formula  space group  system  method  remark  result
Nb2MoAl9  C2/m, monoclinic  zinc dopant on an aluminum site (site 5 of 5), substituted fraction x = 1/27  GGA-PBEsol  -  electronic density of states near the Fermi level (within about 0.4 eV) 0.263 states/eV per atom; total magnetic moment per cell 0.000 μ_B; highest spin moment of any atom 0.000 μ_B
CaHfO3  R-3  (0001) surface, 10.1 Å film  OFR2  doubtful: it includes the strain energy of another functional's geometry  surface energy per unit area 1.0 J/m2
NaBaSrO6I  F-43m  -  MACE-MPA-0 (machine-learned potential)  -  elastic-constant Debye temperature TD 392.5 K
Ca2Pt4NiGe3  P-4m2, tetragonal  neutral calcium vacancy, supercell of 30 atoms  r²SCAN  -  average nearest-neighbor outward relaxation at the defect site -0.018 Å; largest displacement of a host atom 0.078 Å